Calculated properties

compound	symmetry	system	theory	remark	result
rearranged form of amorphous HfO2 with F, then modified (added HF: 5.0 per nm²)	-	recoil ejection of H from the surface, kick along the outward normal to the H atom, which has 1 H-F bond to the surface and lies 2.36 Å below the highest atom, 1.19 nm² cell at 0 K, one trajectory after a recoil of 6.498 eV	r2SCAN molecular dynamics	a learned potential made the glass	kinetic energy of the H along the normal (at 1.56 fs) 5.65 eV; kinetic energy of the H along the normal (at 3.36 fs) 3.36 eV; kinetic energy of the H along the normal (at 5.95 fs) 1.17 eV; kinetic energy of the H along the normal (at 10.57 fs) 0.36 eV; kinetic energy of the H along the normal (at 17.32 fs) 0.21 eV; kinetic energy of the H along the normal (at 26.3 fs) 0.16 eV
gaseous WCp(CO)2	-	name: dicarbonyl(cyclopentadienyl)tungsten	binary-encounter-Bethe (BEB) theory on G0W0 levels//ωB97X-D3(BJ)	not checked against measurements; a ground state's spin is unsure	total electron-impact ionization cross section at 50 eV 22.8 Å²; total electron-impact ionization cross section at 70 eV 24.1 Å²; total electron-impact ionization cross section at 100 eV 23.5 Å²; total electron-impact ionization cross section at 200 eV 18.8 Å²; total electron-impact ionization cross section at 500 eV 11.2 Å²; total electron-impact ionization cross section at 1000 eV 6.81 Å²
amorphous SiO2 with 4.1 OH per nm²	-	band of the skeletal bend at CH bonded to two C and Ru (mixed with the bend of CH bonded to two C and Ru; skeletal bend at Ru bonded to five C and two O; one mode per cell) at the reacting site before the step O-H* + O-Ru(EtCp)* → (O)2Ru* + EtCpH (earlier: Ru(EtCp)(dmpd) binds at O-H and loses dmpd as Hdmpd; dmpd = 2,4-dimethylpentadienyl), 1.5 nm² cell	r2SCAN+rVV10	not checked against measurements; one small patch, and a learned potential made the glass	infrared intensity (per cell, field normal to the surface) 0.0 km/mol
cleavage of Si2H6* into SiH3SiH2* + H* on a Mo3Si(110) slab terminated by Si and pre-covered by 3.0 CO per nm²	-	A = 1.35 nm²	rev-vdW-DF2	not checked against measurements; an adsorbate has partly split	reaction energy (each species adsorbed separately) -0.41 eV
a free-standing (111) film of 8 cation layers cut from polar orthorhombic (Pca21) Hf0.5Zr0.5O2	-	polar axis c, Hf and Zr in alternate planes, with 4 × (O replaced by 2 F) on each face per 45 Å² cell	one-shot HSE06 on r2SCAN+rVV10 orbitals and geometries	not checked against measurements	change in ionisation energy from the bare film (from the bulk band edge, mean of both faces) 1.54 eV
IGZO (InGaZnO4)	P2/m, No. 10	N–vacancy complex (N_O–V_Zn), cations ordered, O site, first shell of 2 Ga + 2 Zn with mean distance 1.99 Å, m_tot = 1 μB at q = +2 and 2 μB at q = +1, metastable (not lowest-energy) state at q = +2	r²SCAN	the same atoms are lower as another defect	mass-weighted displacement ΔQ between the charge states (+2/+1) 5.03 amu^½ Å; largest displacement of an atom between the charge states (+2/+1) 0.37 Å
gallium nitride (GaN)	P6_3mc, No. 186	recoil event initiated on the nitrogen sublattice, hexagonal wurtzite lattice, struck atom bound to 4 gallium atoms, cell of 192 atoms at 0 K, a single 32.6 eV recoil in the [0.11 0.08 -0.19 -1] direction, 10° from heading straight for a bonded atom, initial line of flight missing the gallium atom 1.9 Å ahead by 0.3 Å	r2SCAN molecular dynamics	-	distance of the struck atom from its site (at 293.44 fs) 3.52 Å; distance of the struck atom from its site (at 437.3 fs) 4.09 Å; distance of the struck atom from its site (at 658.34 fs) 4.32 Å
initially clean buckled-dimer Si(100)-p(2×2) with 10.2 Cl atoms added per nm²	-	one impact of a neutral 25 eV H atom, incidence normal to the surface, impact site 0.1 Å from the uppermost Si atom, passing 1.85 Å from Cl sitting 1.0 Å above the top and 0.10 Å from Si sitting at the top, target at 0 K	r2SCAN molecular dynamics	the pseudopotentials make the closest collision's repulsion too low; one trajectory, not a mean	kinetic energy of the atoms that stay (at the run's end, after 77 fs) 1.27 eV; gain in potential energy (at the run's end, after 77 fs) 1.66 eV; energy carried off by the damping that stands for the surrounding solid (at the run's end, after 77 fs) 0.00 eV
Rh adatom on Pd(111)	-	-	PBEsol	the same calculation in r2SCAN+rVV10 missed its lab check on barriers	hopping diffusion barrier in the easiest direction 0.100 eV
c-boron nitride	-	N on the B site (N_B), charge +1, spin 1/2, about C3v symmetry, nucleus: B with 4 N at 1.51 to 1.57 Å, 1.51 Å from the atom with the most spin, mean of 3 alike	PBEsol on HSE06 geometries	-	isotropic ¹¹B hyperfine coupling a -12.2 MHz; axial ¹¹B hyperfine coupling b (A∥ = a + 2b) 2.37 MHz; net spin on the atom (in its Voronoi cell) 0.001 electrons
titanium (Ti)	P6_3/mmc, No. 194	freestanding 1.11 nm (10-11) film, 10 atomic layers thick, Ti termination on both sides, each cut 0.37 Å above the adjacent plane, at 300 K, current ∥ [1-210], atomic-sphere projection	r²SCAN	magnetic here, unlike the bulk, perhaps spuriously; functionals differ widely on its moments	share of the ballistic conductance (layer 1 from the top) 8.9 %; share of the ballistic conductance (layer 2 from the top) 12.2 %; share of the ballistic conductance (layer 3 from the top) 8.8 %; share of the ballistic conductance (layer 4 from the top) 9.3 %; share of the ballistic conductance (layer 5 from the top) 10.8 %
β-silicon nitride	P6_3/m, No. 176	Ge–Ge complex (Ge_Si–Ge_Si), total spin moment of 0 μB in the 0 charge state and 1 μB in the -1 charge state	HSE06	one charge is never the lowest (negative U); the pair isn't bound at some charges; such values missed their lab check	relaxation energy (charge 0, from the geometry of charge -1) 1.70 eV; Huang Rhys factor (charge 0, from the geometry of charge -1) 37; effective phonon energy (charge 0, along the 0/-1 configuration coordinate) 42 meV; effective phonon energy (charge -1, along the 0/-1 configuration coordinate) 40 meV; emission width at 0 K (hole capture at charge -1) 0.69 eV
monoclinic ZrO2	P21/c	Ga on Zr's site next to Si on Zr's site, charge 0, spin 1/2, about C1 symmetry, nucleus: Zr with 7 O at 2.04 to 2.36 Å, 2.16 Å from the atom with the most spin	PBEsol on HSE06 geometries	a lower, rearranged state exists; the isotropic part is numerically unsure by about 3 MHz; the isotropic part lacks core polarization	isotropic ⁹¹Zr hyperfine coupling a 7.32 MHz
reaction Cu(hfac)2* + O* → Cu(hfac)* + CF3C(O)2CHC(CF3)O* on Cu(111)	-	hfac: hexafluoroacetylacetonate	rev-vdW-DF2	this method puts whole depositions too far uphill	reaction energy (each species adsorbed separately) -0.06 eV
HCOOH* → HCOO* + H* on Mo(321) precovered with 7.2 Cl/nm²	-	A = 1.11 nm²	RPBE//rev-vdW-DF2	any barrier to entering the layer is left out; the top lies below the separated reactants or products	energy of the transition state relative to the gas-phase reactant 0.33 eV
ligand redistribution WOF4(g) + SiH2I2(g) → WOF3I(g) + SiH2FI(g)	-	-	PBE0-D3(BJ)//ωB97X-D3(BJ)	not checked against measurements	reaction enthalpy at 298 K -12.2 kJ/mol
diamond (carbon)	-	Mg–S complex (Mg_C–S_C), lowest-energy configuration for each charge state	HSE06	-	change in formation energy at a hydrostatic volume change of -1.5% (charge +1, Fermi level at the valence band top) 677 meV; change in formation energy at a hydrostatic volume change of +1.5% (charge +1, Fermi level at the valence band top) -665 meV; change in formation energy at -2% biaxial strain in the (001) plane in the most favourable orientation (charge +1, Fermi level at the valence band top) 1712 meV; change in formation energy at +2% biaxial strain in the (001) plane in the most favourable orientation (charge +1, Fermi level at the valence band top) -1377 meV; change in formation energy at -1% strain under uniaxial stress along [110] in the most favourable orientation (charge +1, Fermi level at the valence band top) 293 meV; change in formation energy at +1% strain under uniaxial stress along [110] in the most favourable orientation (charge +1, Fermi level at the valence band top) -470 meV
the reaction HI* + O* → OH* + I* on Si-terminated ZrSi2(021) (axes c < a < b)	-	-	harmonic transition-state theory on optB88-vdW//rev-vdW-DF2	the same calculation in rev-vdW-DF2 missed its lab check on barriers	log10 of the forward rate constant in s⁻¹ (200 °C, per site at unit coverages) 9.8; log10 of the forward rate constant in s⁻¹ (300 °C, per site at unit coverages) 10.2; log10 of the forward rate constant in s⁻¹ (400 °C, per site at unit coverages) 10.5; log10 of the backward rate constant in s⁻¹ (300 °C, per site at unit coverages) 0.6
Rh(cyclo[CCHCHCHCH])(CH2CHCHCH2) adsorbed on Rh(100)	-	-	rev-vdW-DF2	an adsorbate's ring lies on the surface, and has nearly left its metal	shortest bond from adsorbate Rh to surface Rh 2.54 Å; shortest bond from adsorbate C to surface Rh 2.06 Å; longest C-C bond length within the adsorbate 1.49 Å; longest Rh-C bond length within the adsorbate 2.16 Å
hafnium silicate (HfSiO4)	I4_1/amd, No. 141	Fe substitutional on Hf (Fe_Hf), charge -1, spin 5/2, about D2d symmetry, nucleus: Fe with 8 O at 2.07 to 2.32 Å, part of the defect and with the most spin	r2SCAN on HSE06 geometries	-	net spin on the atom (in its Voronoi cell) 4.255 electrons
anatase titanium dioxide	I4_1/amd, No. 141	Ti-site vacancy (V_Ti), total magnetic moment 2 μB for q = 0 and 1 μB for q = -1, metastable configuration at q = -1	HSE06	one charge is never the lowest (negative U); such energies were too low in their lab check	vertical photoionization energy (electron release from charge -1) 3.10 eV
AlClI3* → AlI3* + Cl* step on the (101) face of Al/Cu-terminated θ-CuAl2	-	-	r2SCAN+rVV10//rev-vdW-DF2	the same calculation in rev-vdW-DF2 missed its lab check; the path may rise further; only an estimate, as no saddle converged; further bonds break past the saddle	activation barrier from the adsorbed reactant 0.18 eV